First-principles data

With HSE06 (relaxed in HSE06), we obtain for a substitutional chlorine impurity (Cl_O) in low-density (5.24 g cm⁻³) amorphous InGaZnO₄ (relative to half a molecule each of Cl₂ and O₂, electron chemical potential at the CBM, O site with original nearest neighbours Zn at 1.99, 2.00 Å and In at 2.05, 2.16 Å) (remark: a learned potential made the glass; not checked against measurements; one site in one model; includes a lasting rearrangement of the glass) a charged-state formation energy (q = +1) of 1.37 eV. With PBEsol ΔSCF on r2SCAN geometries, we obtain for an O atom (bonded to 1 Ti at 1.96 Å and 2 Hf at 2.02 to 2.04 Å; 0.1 Å from the defect's centre; 1.9 Å into the monoclinic HfO2(010) from the electrode's outer plane) at an O vacancy (2.0 Å into the monoclinic HfO2(010) from the electrode's outer plane) in a stack of TiN(001)/monoclinic HfO₂(010)/TiN(001) capacitor with excess oxygen (3.7 atoms/nm²) (remark: atoms' shifts narrowly missed their lab check; one small model of the interface; includes a wider rearrangement of the stack; atoms move off their sites; the defect has rebonded away from its first site; the shift's zero is unsure by a few tenths of an eV) an O 1s binding energy minus its mean over atoms 3 to 5.5 Å from the metal in monoclinic HfO₂(010) without the defect of -0.24 eV, an initial-state component of the O 1s CLS vs. the mean line in pristine m-HfO₂(010) at 3–5.5 Å from the metal of 0.04 eV and a final-state contribution to the O 1s core-level shift relative to the average line 3 to 5.5 Å from the metal in defect-free monoclinic HfO₂(010) of -0.28 eV. With RPBE//rev-vdW-DF2, we obtain for TiCl(ads) on TiSi(210) (Si-term., b < c < a) (remark: the same calculation in rev-vdW-DF2 missed its lab check) a formation energy referenced to solid Ti and gas-phase HCl and H₂ of -1.09 eV. With r2SCAN ΔSCF on r2SCAN+rVV10 geometries, we obtain for a C atom (bonded to 3 H and Hf, and to 3 Mo of the surface) of intact adsorbed HfCp2Me2 on bare Mo(110) (coverage 0.89 per nm²) (remark: not checked against measurements; partly dissociated, with a bond stretched by over 18%; at best metastable, as a reacted form is lower) a core-level C 1s binding-energy shift (relative to C bonded to 3 H and Hf in gaseous HfCp2Me2, after adding the adsorbate-free surface's work function) of 1.14 eV, an initial-state part of the C 1s shift (relative to C bonded to 3 H and Hf in gaseous HfCp2Me2, after adding the adsorbate-free surface's work function) of 3.96 eV and a final-state (screening) part of the C 1s shift (relative to C bonded to 3 H and Hf in gaseous HfCp2Me2, after adding the adsorbate-free surface's work function) of -2.82 eV. Calculations on the reaction NBN* → BN* + N* on Rh(111) with harmonic transition-state theory on rev-vdW-DF2 (remark: this method missed its lab check on barriers) yield a log10 k_fwd (s⁻¹) at 200 °C of 1.7, a log10 k_fwd (s⁻¹) at 300 °C of 3.6, a log10 k_fwd (s⁻¹) at 400 °C of 5.0 and a lg(k_rev/s⁻¹) at 300 °C, site-normalised, unit coverages of 1.4. Calculations on the gas-phase dissociative ionization e⁻ + Fe(allyl)2 → Fe(allyl)⁺ + allyl + 2 e⁻ with PBE0-D3(BJ)//ωB97X-D3(BJ) (remark: not checked against measurements; a ground state's spin is unsure) yield a reaction threshold energy from thermochemistry at 0 K of 9.65 eV. With HSE06-D3(BJ)//r2SCAN+rVV10, we obtain for the reaction Co(CO)2* + 2 Cl* → Co vacancy + CoCl2(CO)2(g) at a top Co atom (originally bonded to 5 Cl) on (10-14) facet of CoCl₂ (1.49 nm² supercell) (remark: not checked against measurements; another spin state is close in energy) an E_des of the etch product of 1.53 eV. Calculations on Ta(HF)(NH)(ads) on nitrogen-terminated ε-TaN(10-11) with rev-vdW-DF2 (remark: some starts fell apart, so it may be short-lived) yield a shortest Ta-N distance (adsorbate Ta, surface N) of 2.02 Å, a nearest-neighbour distance from adsorbate Ta to surface Ta of 2.66 Å, a shortest N-Ta distance (adsorbate N, surface Ta) of 2.13 Å, a Ta-F bond length of the adsorbed species of 2.63 Å, a F-H bond length of the adsorbed species of 1.01 Å and a Ta-N bond length of the adsorbed species of 2.03 Å.